First-principles data

tetragonal K5O27Sr4Ta5Tc4 (space group P4/mmm) by DFT-r2SCAN → formation energy from the elements -2.7 eV/atom
tetragonal MnScTi2 (space group P4/nmm) by DFT-r2SCAN → formation energy from the elements -0.1 eV/atom